Computed values

When cubic Rb2KInF6 (Fm-3m) (biaxial ε∥ = +3.6%, (001) plane) is calculated with DFT (PBE), the calculated VBM–CBM gap is 5.31 eV.
We ran PET-OMat-S (machine-learned potential) on monoclinic Ga4Al2P3N3 (Pm) and found that its volume per atom is 15.7 Å3/atom.